Al3Ru2 in I4/mmm, tetragonal, complex of one Al atom on an Ru site and one Ru vacancy by r²SCAN (remark: not checked against measurements; uses lower magnetic states in which it wasn't relaxed) -> activation volume of migration along the c axis 2.0 Å^3, ν* (Vineyard), ∥ c 30 THz, magnitude of the imaginary frequency at the saddle point along c 2.4 THz
Ru in P63/mmc, Ru vacancy by r²SCAN (remark: not checked against measurements) -> saddle-point volume minus initial-state volume for a basal-plane jump 2.6 Å^3, Vineyard attempt frequency in the basal plane 32 THz, magnitude of the imaginary frequency at the saddle point for basal-plane migration 4.6 THz
Al2Y in Fd-3m, cubic, complex of one Y atom on an Al site and one Al vacancy by r²SCAN (remark: not checked against measurements) -> migration volume 10.1 Å^3, attempt frequency from Vineyard theory 2.3 THz, modulus of the transition state's imaginary vibrational frequency 4.4 THz
Al3Ni in Pnma, Al vacancy by r²SCAN (remark: not checked against measurements) -> activation volume of migration along the c axis -2.6 Å^3, ν* (Vineyard), ∥ c 32 THz, magnitude of the imaginary frequency at the saddle point along c 2.7 THz
palladium silicide in P-62m, hexagonal, V(Si) defect by r²SCAN (remark: not checked against measurements; a lower path may exist; the crystal distorts easily, so it may depend on the cell) -> saddle-point volume minus initial-state volume for a basal-plane jump 2.9 Å^3, magnitude of the imaginary frequency at the saddle point for basal-plane migration 2.9 THz
osmium monosilicide in Pm-3m, cubic, Si(i) defect by r²SCAN (remark: not checked against measurements; uses lower magnetic states in which it wasn't relaxed) -> migration volume 0.0 Å^3, attempt frequency from Vineyard theory 2.0 THz, modulus of the transition state's imaginary vibrational frequency 2.0 THz
scandium monosilicide in Cmcm, orthorhombic, Si(i) defect by r²SCAN (remark: not checked against measurements) -> migration volume along a 7.9 Å^3, harmonic transition state theory (hTST) attempt frequency for jumps along a 12 THz, magnitude of the imaginary frequency at the saddle point for migration along a 4.1 THz
TiSi2 in Fddd, interstitial Si, with a the shortest axis and c the longest by r²SCAN (remark: not checked against measurements) -> migration volume ΔV_m along [010] 0.8 Å^3, Vineyard attempt frequency along b 3.0 THz, absolute value of the imaginary vibrational frequency of the transition state for the hop along b 2.6 THz
Al2Sc in Fd-3m, cubic, V_Al–V_Sc complex by r²SCAN (remark: not checked against measurements) -> migration volume 1.8 Å^3, attempt frequency from Vineyard theory 5.6 THz, modulus of the transition state's imaginary vibrational frequency 2.3 THz
Al2La in Fd-3m, cubic, complex of one Al atom on an La site and one La vacancy by r²SCAN (remark: not checked against measurements) -> migration volume 3.5 Å^3, attempt frequency from Vineyard theory 7.7 THz, modulus of the transition state's imaginary vibrational frequency 1.9 THz
pentatungsten trisilicide in I4/mcm, tetragonal, V(W) defect by r²SCAN (remark: not checked against measurements) -> saddle-point volume minus initial-state volume for a basal-plane jump 10.7 Å^3, Vineyard attempt frequency in the basal plane 3.3 THz, magnitude of the imaginary frequency at the saddle point for basal-plane migration 1.2 THz
Al3Pt2 in P-3m1, trigonal, complex of one Al atom on an Pt site and one Pt vacancy by r²SCAN (remark: not checked against measurements; a lower path may exist) -> activation volume of migration along the c axis 9.8 Å^3, ν* (Vineyard), ∥ c 4.0 THz, magnitude of the imaginary frequency at the saddle point along c 3.1 THz
pentatitanium trisilicide in P6_3/mcm, hexagonal, V_Ti–V_Si complex by r²SCAN (remark: not checked against measurements; uses lower magnetic states in which it wasn't relaxed) -> activation volume of migration along the c axis -3.6 Å^3, ν* (Vineyard), ∥ c 30 THz, magnitude of the imaginary frequency at the saddle point along c 4.6 THz
Al4Ca in I4/mmm, tetragonal, Al(i) defect by r²SCAN (remark: not checked against measurements) -> saddle-point volume minus initial-state volume for a basal-plane jump 9.5 Å^3, Vineyard attempt frequency in the basal plane 0.83 THz, magnitude of the imaginary frequency at the saddle point for basal-plane migration 0.6 THz
Zr4Al3 in P6/mmm, Al vacancy by r²SCAN (remark: not checked against measurements) -> saddle-point volume minus initial-state volume for a basal-plane jump 1.8 Å^3, Vineyard attempt frequency in the basal plane 12 THz, magnitude of the imaginary frequency at the saddle point for basal-plane migration 5.0 THz
nickel monoaluminide in Pm-3m, cubic, complex of one Al atom on an Ni site and one Ni vacancy by r²SCAN (remark: not checked against measurements) -> migration volume 3.1 Å^3, attempt frequency from Vineyard theory 8.8 THz, modulus of the transition state's imaginary vibrational frequency 2.3 THz